When ZnAl2O4 (Fd-3m) is measured, a = 8.085 Å (gahnite, spinel, 299 K, X-ray diffraction).
Task: estimate the B3LYP result for ZnAl<sub>2</sub>O<sub>4</sub> spinel.
Answer: a-axis lattice constant 8.134 angstrom

Task: estimate the r2SCAN0 result for Dy3Ga5O12 (Ia-3d).
Answer: ε<sub>∞</sub> 3.52